crystal	space group	case	functional	remark	result
cubic AlNi	Pm-3m	step along [1-11] on the (110) surface, no reconstruction, monolayer-high, from the (6 5 -1) vicinal surface with 12.9 Å wide terraces	GGA-PBEsol	such dipoles came out smaller than the few measured ones	step dipole moment per period (positive if it lowers the work function) 0.195 D
CHCC adsorbed on N-terminated ε-TaN(10-11)	-	-	RPBE//rev-vdW-DF2	the same calculation in rev-vdW-DF2 missed its lab check	formation energy (against CH4(g) and H2(g)) 4.24 eV
amorphous indium gallium zinc oxide with an atomic ratio of In:Ga:Zn = 3:1:1	-	O atom (bonded to 3 In and 1 Zn; 3.25 Å from the defect) at an O vacancy holding one H (charge -1; as H on metal; the missing O was bonded to 2 In and 1 Zn; nearest metals Ga at 1.1 Å, Zn at 1.8 Å, Zn at 2.0 Å, In at 3.3 Å and Zn at 3.4 Å)	LAK on r2SCAN geometries	such values missed their lab check; a learned potential made the glass; it may ionize in a larger cell; metals trap two of the electrons, and in HSE06 such forms are almost never as stable as charge +1; the sign means little, as η is near 1	quadrupole coupling C_Q of ¹⁷O -1.18 MHz
amorphous indium gallium zinc oxide with an atomic ratio of In:Ga:Zn = 2:1:2	-	H atom (neighbours Zn at 1.70 Å (which has 4 O); nearest O at 2.32 and 2.50 Å) with the most spin in its sphere at interstitial H (charge 0; as H on metal; nearest metals Zn at 1.7 Å, Zn at 2.8 Å, Ga at 2.9 Å, In at 3.2 Å and In at 3.3 Å)	LAK on r2SCAN geometries	a learned potential made the glass; the structure isn't a minimum in HSE06; this form is never the stable one in HSE06	net s spin on the atom (in its PAW sphere) 0.255 electrons
B4C	Cm	interstitial O	DD-RSH-CAM	a lower state may be missing; a charge may not be stable; this method missed its lab check	transition level above valence band (0/-2) 4.00 eV; transition level below conduction band (0/-2) 0.02 eV
quartz (SiO2)	P3_221	point defect C_{O}, total spin moment of 1 μB in the -1 charge state and 0 μB in the -2 charge state	r²SCAN	such values missed their lab check	relaxation energy (charge -1, from the geometry of charge -2) 1.59 eV; relaxation energy (charge -2, from the geometry of charge -1) 2.30 eV
the gas-phase protolysis Rh(acac)3 + HCl → Rh(acac)2Cl + Hacac	-	Hacac: acetylacetone (enol), acac: acetylacetonate	ωB97M-V//ωB97X-D3(BJ)	this method missed its lab check on transition metals' reaction enthalpies	reaction enthalpy at 298 K 79.8 kJ/mol; Gibbs energy of reaction at 100 °C and 1 bar 57.1 kJ/mol; Gibbs energy of reaction at 200 °C and 1 bar 50.4 kJ/mol; Gibbs energy of reaction at 300 °C and 1 bar 43.7 kJ/mol; Gibbs energy of reaction at 400 °C and 1 bar 37.0 kJ/mol
gas-phase dissociative ionization e⁻ + InMe(NiPr2) → In(NiPr2)⁺ + CH3 + 2 e⁻	-	-	r2SCAN-D4//ωB97X-D3(BJ)	not checked against measurements	thermochemical threshold energy at 0 K 7.21 eV
aqueous ligand substitution [PbCl3(H2O)]⁻ + Cl⁻ → [PbCl4]²⁻ + H2O	-	-	PBE0-D3(BJ)/SMD//B3LYP-D4 with 12 explicit outer waters	the same calculation in ωB97M-V/SMD missed its lab check; the method's mean absolute error on like measurements is 2.2 log units; a species may have a lower form	log10 of the binding constant at 25 °C -1.1
amorphous In-Ga oxide (In:Ga = 1:1)	-	O atom (bonded to 2 In and 1 Ga; 3.81 Å from the defect) at an O vacancy (charge 0; the missing O was bonded to 4 In; nearest metals In at 1.7 Å, In at 2.1 Å, In at 2.5 Å, In at 2.6 Å and Ga at 3.8 Å)	HSE06 on r2SCAN geometries	such values missed their lab check; a learned potential made the glass; includes a lasting rearrangement of the glass	quadrupole coupling C_Q of ¹⁷O -3.99 MHz
Cl replacing Si at the (211) twin in C11b-structured WSi2	-	area per solute atom of 0.85 nm²	RPBE	not checked against measurements	segregation energy from a substitutional site in bulk WSi2 (negative if bound) (most stable site) -1.68 eV
gas-phase reaction Cu(acac)(PH3) → Cu(acac) + PH3	-	acac: acetylacetonato	PBE0-D3(BJ)	this method missed its lab check	bond dissociation enthalpy at 298 K 138.7 kJ/mol; reaction entropy at 298 K and 1 bar 124 J/(mol K)